TaIrAl2 (I-4m2), +1.2% uniaxial strain along [110] / revTPSS / DOS at the Fermi level: 0.569 states/eV per atom / avg. Fermi velocity v_F: 3.452 10⁵ m/s